Computed values

Calculations on Na on Nb's site in NbC (Fm-3m) with optB86b-vdW on r2SCAN geometries (remark: not checked against measurements) yield a heat of solution of sodium (references: bulk Na and bulk Nb) of 3.75 eV. With RPBE, we obtain for C diffusion along the Σ9 (114)[1-10] symmetric tilt grain boundary in bcc Mo (remark: the same calculation in r2SCAN missed its lab check) a migration activation energy Em of the C interstitial along [1-10] of 1.59 eV and a migration activation energy Em of the C interstitial along [22-1] of 3.25 eV. Calculations on Si-site N at the (111) ESF in cubic silicon (#227) (q = 0, including its carrier, as in heavily doped material) with r2SCAN (VASP) yield a ΔV_rel at a site remote from the fault plane of -26.0 Å^3. With transition-state theory on HSE06-D3(BJ)//r2SCAN+rVV10 with a ωB97M-V cluster correction, we obtain for the reaction O-H* + O-Al(OMe)2* → (O)2Al(OMe)* + MeOH (later ligand exchange; following O-H* + Al(OMe)3 → O-Al(OMe)2* + MeOH; the grafted Al is bonded to one O and one OH of the surface) on OH-covered a-SiO2 with 4.1 OH sites per nm² (1.45 nm² supercell) (remark: r2SCAN+rVV10 missed its lab check on barriers; one patch of a glass that a learned potential made; the products lie above the transition state) a barrier-crossing rate constant at 100 °C expressed as log10(k/s⁻¹) of 11.7, a barrier-crossing rate constant at 200 °C expressed as log10(k/s⁻¹) of 11.9 and a barrier-crossing rate constant at 300 °C expressed as log10(k/s⁻¹) of 12.1. Calculations on the reaction COH* → OH* + C* on Rh(100) with harmonic transition-state theory on RPBE//rev-vdW-DF2 yield a log10 of the forward rate constant in s⁻¹ at 200 °C of 0.1, a log10 of the forward rate constant in s⁻¹ at 300 °C of 2.2, a log10 of the forward rate constant in s⁻¹ at 400 °C of 3.7 and a log10(k_rev/s⁻¹) at 300 °C, per site at unit coverages of 0.6. Calculations on the aqueous reaction S(O)2(OH)(OOH) + SiH(OH)(SiH3)2 → H2SO4 + Si(OH)2(SiH3)2 (undissociated molecules at 1 mol/L in pure water, no explicit solvent) with DLPNO-CCSD(T)/CBS//B3LYP-D4 plus ωB97M-V/SMD solvation (remark: checked against only a few measurements) yield a ΔG_rxn at 25 °C of -461.5 kJ/mol. With r2SCAN meta-GGA, we obtain for iridium interstitial in amorphous WO3 (total cell charge +2, mean over cells of the lowest-energy site) (remark: this method missed its lab check; a learned potential made the glass; charge or spin leaves the guest in some cells) a dNN of Ir of 1.94 Å. With HSE06 on r2SCAN geometries, we obtain for an In atom (neighbours O at 2.08, 2.12, 2.29 and 2.33 Å; nearest metal Ga at 3.09 Å; 3.02 Å from the defect) with the most spin in its sphere at an O vacancy holding one H (charge 0; as H on metal; the missing O was bonded to 1 In and 2 Ga; nearest metals Ga at 1.7 Å, Ga at 2.1 Å, In at 3.0 Å, Ga at 3.2 Å and Ga at 3.3 Å) in amorphous 1:4:1 indium-gallium-zinc oxide (remark: a learned potential made the glass; it may ionize in a larger cell; this form is never the stable one in HSE06) a spin-up minus spin-down s-electron count in the atomic PAW sphere of 0.262 electrons, a p-projected spin density integrated over the atomic PAW sphere of 0.076 electrons and an atomic d spin population ρd within the PAW radius of 0.004 electrons.